First-principles data

Y2PtIn (P4/mmm), (110) surface, 12.5 Å film by DFT-PBEsol → average DOS within approximately ±0.2 eV of the Fermi level 0.745 states/eV per atom
Sc-Pt-Sn compound ScPtSn, slab model of the (110) surface, thickness ~9 Å, Pd replacing the outermost Pt atoms by DFT (r2SCAN) → average DOS within approximately ±0.2 eV of the Fermi level 0.692 states/eV per atom
Ag-Cu-Zn compound AgCu4Zn8 (C2/m), neutral Zn vacancy defect (v_{Zn}) (site 3 of 4), 26 atoms per supercell, pure elements as reference by DFT-PBEsol (remark: doubtful) → formation energy E_f 1.2 eV
Mo-Ir-Cu-Al compound MoIr4Cu3Al4 (C2), (100) surface plane, t_film = 4.1 Å by PET-OMat-S (machine-learned potential) → γ_surf 2.1 J m⁻²